Simulation summary

According to rSCAN, KSnAs (P63mc, #186) (with the lattice vectors of KSnSb) has a reciprocal of the direction-averaged inverse hole effective mass of 0.377 m₀. At the LDA level, PbHg3S4 (P-43m) shows a reciprocal of the direction-averaged inverse hole effective mass of 1.295 m₀, a shear modulus (VRH average) of 5.46 GPa, a VRH Young's modulus of 15.91 GPa, an elastic stiffness constant C11 of 69.84 GPa and an elastic stiffness constant C12 of 58.61 GPa. According to LDA, orthorhombic beryllium silicon nitride (biaxial ε∥ = -0.5%, (010) plane) has a reciprocal of the direction-averaged inverse hole effective mass of 0.782 m₀. According to PBEsol, YNaSn2S4 (P2/m, #10) has a reciprocal of the direction-averaged inverse hole effective mass of 0.369 m₀. At the PBEsol+SOC level, GdOH (R-3m, #166) shows a reciprocal of the direction-averaged inverse hole effective mass of 0.794 m₀, a maximum atom-resolved spin moment of 6.734 Bohr magnetons and a largest orbital moment magnitude on any atom of 0.018 Bohr magnetons. At the PBEsol level, wurtzite magnesium telluride shows a reciprocal of the direction-averaged inverse hole effective mass of 0.443 m₀. At the MS-PBEl level, Rb2AuBr7 (I4/mmm) (remark: doubtful) shows a reciprocal of the direction-averaged inverse hole effective mass of 0.837 m₀. At the r2SCAN level, MgAg2SiSSe3 (Cm, #8) shows a reciprocal of the direction-averaged inverse hole effective mass of 0.824 m₀. At the rev-vdW-DF2 level, monoclinic carbon tetrabromide (C2/c, #15) shows a reciprocal of the direction-averaged inverse hole effective mass of 4.871 m₀. According to PBEsol, Mg2Ge2Sb3P (C2, #5) has a reciprocal of the direction-averaged inverse hole effective mass of 0.117 m₀. According to SCAN+rVV10, In3N2P (Cmc21, #36) has a reciprocal of the direction-averaged inverse hole effective mass of 0.117 m₀. According to rVV10, C4H10NO5Re (Pca21) (at 2 GPa) (remark: doubtful) has a reciprocal of the direction-averaged inverse hole effective mass of 5.407 m₀. According to LDA, C2As2F12N2Te4 (P21/c, #14) (at 2 GPa) (remark: doubtful) has a reciprocal of the direction-averaged inverse hole effective mass of 2.604 m₀. At the r2SCAN level, MgCd3TeSe3 (Cm) shows a reciprocal of the direction-averaged inverse hole effective mass of 0.378 m₀. According to PBEsol, ScLaSe3 (P21/m, #11) has a reciprocal of the direction-averaged inverse hole effective mass of 0.380 m₀, a shear modulus (VRH average) of 24.41 GPa, a VRH Young's modulus of 63.16 GPa, a Poisson's ratio (Voigt–Reuss–Hill average) of 0.294 and a vL (polycrystal) of 3.951 km s⁻¹. According to r2SCAN+D3(BJ), SiI3F (Pnma, #62) (at 4.5 GPa) (remark: doubtful) has a reciprocal of the direction-averaged inverse hole effective mass of 0.841 m₀. At the r2SCAN level, CdZn4SeTe4 (Cm, #8) (shear strain of +2.4% between the [0001] and [1-100] directions) shows a reciprocal of the direction-averaged inverse hole effective mass of 0.306 m₀, an E(ε) − E(0) of 0.993 meV atom⁻¹ and a tangential stress of 0.460 GPa. According to HSE06, PbMg4S3Se2 (Imm2, #44) (remark: doubtful) has a reciprocal of the direction-averaged inverse hole effective mass of 2.089 m₀. At the r2SCAN level, Fr2ZrH6 (P-3m1, #164) shows a reciprocal of the direction-averaged inverse hole effective mass of 0.915 m₀, a shear modulus (VRH average) of 8.17 GPa, a VRH Young's modulus of 20.20 GPa, an elastic stiffness constant C11 of 28.12 GPa and an elastic stiffness constant C12 of 9.66 GPa. At the LDA level, Bi2Te3 (P-3m1) shows a reciprocal of the direction-averaged inverse hole effective mass of 0.428 m₀. Experiment gives Bi2Te3 (R-3m) a hole mass of 0.21 m_e (300 K). According to LDA, C6H8N2O3 (C2/c) (at 6 GPa) has a reciprocal of the direction-averaged inverse hole effective mass of 8.820 m₀. According to rev-vdW-DF2, TiSOCl6 (P-1, #2) (biaxial ε∥ = -1%, (001) plane) has a reciprocal of the direction-averaged inverse hole effective mass of 2.425 m₀, an E(ε) − E(0) of 0.445 meV atom⁻¹ and a mean in-plane normal stress in the tension-positive convention of -0.161 GPa. At the mTASK level, LaAlP2O6 (R-3m, #166) (at 5 GPa) (remark: doubtful) shows a reciprocal of the direction-averaged inverse hole effective mass of 2.716 m₀. At the r2SCAN level, Sr3PbS4 (P4/mmm, #123) (with the lattice vectors of Sr3CaS4) shows a reciprocal of the direction-averaged inverse hole effective mass of 0.243 m₀, a shear modulus (VRH average) of 35.00 GPa, a VRH Young's modulus of 88.15 GPa, an elastic stiffness constant C11 of 106.1 GPa and an elastic stiffness constant C12 of 54.58 GPa. At the PBEsol level, ordered Sc2Te0.5Se2.5 (C2, #5) shows a reciprocal of the direction-averaged inverse hole effective mass of 0.317 m₀. At the r2SCAN level, AgZnNbO4 (C2, #5) (ordered C2 structure) (remark: doubtful) shows a reciprocal of the direction-averaged inverse hole effective mass of 4.752 m₀. At the PBEsol level, Au2ZnSiS3Se (Cm) (remark: doubtful: it relaxed to a cell whose proportions differ from the given one's by over 8%) shows a reciprocal of the direction-averaged inverse hole effective mass of 0.492 m₀, a shear modulus (VRH average) of 15.87 GPa, a VRH Young's modulus of 42.05 GPa, a median optical excitation energy of 4.213 eV and a Poisson's ratio (Voigt–Reuss–Hill average) of 0.325. At the PBEsol level, Ga2GeS5 (Cmcm, #63) shows a reciprocal of the direction-averaged inverse hole effective mass of 1.123 m₀ and a median optical excitation energy of 4.177 eV. At the PBEsol level, ScGa2Al4P7 (Imm2, #44) shows a reciprocal of the direction-averaged inverse hole effective mass of 0.463 m₀. According to mBJ, Mg2BeCd3Te6 (P3m1, #156) (-1.5% equibiaxial strain in (0001), other strain components zero) has a reciprocal of the direction-averaged inverse hole effective mass of 0.432 m₀. At the PBEsol+D3(BJ) level, C5N4 (R3c) (remark: doubtful) shows a reciprocal of the direction-averaged inverse hole effective mass of 3.475 m₀. At the mBJ level, BaSr2Ti3O9 (P-3m1) (+2.4% biaxial strain in the (0001) plane, other dimensions held) shows a reciprocal of the direction-averaged inverse hole effective mass of 1.500 m₀.